Simulation summary

| Compound | Case | Functional | Remark | Result |
|---|---|---|---|---|
| Ru(0001) clean surface | reaction Et* → CH2=CH2* + H* (ligand's decomposition on a metal; following C2H6 → Et* + H), cell cross-section 1.01 nm² parallel to the surface | r²SCAN+rVV10 | not checked against measurements | energy of reaction -0.28 eV; ΔEr (product at best site found) -0.50 eV |
| Mo(OH)(ad) + H(ad) → Mo(ad) + H2O(ad) on Mo(110) | - | rev-vdW-DF2 | this method puts whole depositions too far uphill | ΔE of reaction with adsorbates at infinite separation 1.07 eV |